Calculated properties

* La2AgZn3Ga4 in P-4m2, neutral zinc vacancy (V_Zn) (5-fold site), 30-atom cell: r2SCAN meta-GGA D(E) averaged from about 0.4 eV below to about 0.4 eV above EF 0.426 states/eV per atom
* SnZrBr6 in C2/m, indium replacing tin (In_Sn), 1 in 4: DFT-LDA (remark: doubtful: the moment doesn't fit the electron count, so bands are partly filled on this k-mesh) total spin magnetic moment of the cell 0.776 μB, maximum atom-resolved spin moment 0.145 μB
* La3Rh2In3 in P31m, neutral In-on-Rh antisite, 24-atom cell: HSE06 hybrid DFT D(E) averaged from about 0.4 eV below to about 0.4 eV above EF 0.564 states/eV per atom
* YScGa in P4/nmm, (100) surface, 6.4 Å film: r2SCAN+D3(BJ)+SOC D(E) averaged from about 0.2 eV below to about 0.2 eV above EF 1.306 states/eV per atom
* GaB3N2P2 in Cm, neutral phosphorus vacancy (V_P) (next to 2 B), 32-atom cell, from the pure elements: MS-B86bl (remark: doubtful: it includes the strain energy of another functional's geometry) defect formation energy 1.37 eV
* ordered FrNa0.75Li0.25Te in I-42m: HSE06 hybrid DFT density 5.038 g/cm^3, mean nearest-neighbour (NN) spacing 3.360 angstrom, cell length a 7.512 angstrom, c 17.27 angstrom, mean nearest-neighbour (NN) distance of sodium for a coordination number of 4 3.149 angstrom, mean nearest-neighbour (NN) distance of lithium for a coordination number of 4 3.031 angstrom
* InSiTe3 in P-31m, sheet, 2 layers: HSE06+D3 cleavage energy Ecl 0.21 J m-2
* ZnRe2O8 in P-3m1, ultrathin sheet, 1 layer: rev-vdW-DF2 electron affinity (EA) 4.97 eV